First-principles data

- Ti2VSi2 (P4/mbm): mBEEF optical reflectance for 589 nm light 50.34 %, refractive index at 589 nm 3.321, imaginary part of the refractive index at 589 nm 2.843, refractive index at 193 nm 2.079, imaginary part of the refractive index at 193 nm 2.155
- TiGe2 (Pnma): TPSS optical reflectance for 589 nm light 56.76 %, refractive index at 589 nm 4.252, imaginary part of the refractive index at 589 nm 3.428, refractive index at 193 nm 1.055, imaginary part of the refractive index at 193 nm 3.070
- Na2ZrTeO6 (R-3), Ta substituting for Zr, 1 in 4: r2SCAN+rVV10 optical reflectance for 589 nm light 8.516 %, refractive index at 589 nm 1.823, imaginary part of the refractive index at 589 nm 0.045, refractive index at 193 nm 2.042, imaginary part of the refractive index at 193 nm 1.089
- HfSc7As4 (I-42m): r2SCAN meta-GGA optical reflectance for 589 nm light 39.89 %, refractive index at 589 nm 2.844, imaginary part of the refractive index at 589 nm 2.037, refractive index at 193 nm 1.707, imaginary part of the refractive index at 193 nm 2.213
- Ag3ScAl2O6 (C2/m): HSE06+BSE optical reflectance for 589 nm light 18.57 %, refractive index at 589 nm 2.515
- AuB (Fmmm): r2SCAN meta-GGA optical reflectance for 589 nm light 38.20 %, refractive index at 589 nm 1.291, imaginary part of the refractive index at 589 nm 1.763, refractive index at 193 nm 1.713, imaginary part of the refractive index at 193 nm 1.754
- SrAs3 (C2/m): r2SCAN meta-GGA optical reflectance for 589 nm light 38.09 %, refractive index at 589 nm 3.962, imaginary part of the refractive index at 589 nm 0.989, refractive index at 193 nm 1.482, imaginary part of the refractive index at 193 nm 2.195
- TaAg (Pm-3m): SCAN optical reflectance for 589 nm light 54.38 %, refractive index at 589 nm 2.639, imaginary part of the refractive index at 589 nm 3.146, refractive index at 193 nm 2.417, imaginary part of the refractive index at 193 nm 2.240